{"compound": "AlLiRb2F6", "space_group": "No. 164", "system": "(11-20) slab, 11.7-Å-thick slab", "method": "sX-LDA", "ionization energy [eV]": 9.53}
{"compound": "RbGaSbH", "space_group": "P3m1", "system": "(11-20) surface, 4.4 Å film", "method": "r2SCAN+D4", "ionization energy [eV]": 3.99}
{"compound": "ordered InP0.25As0.75", "space_group": "No. 31", "system": "(110) slab, 8.3-Å-thick slab", "method": "r2SCAN meta-GGA", "ionization energy [eV]": 5.08}
{"compound": "ordered Hg0.75Zn0.25S", "system": "(010) film, thickness t ≈ 8 Å (ordered-cell indices), Se substitution at the outermost S sites", "method": "r2SCAN meta-GGA", "ionization energy [eV]": 5.67}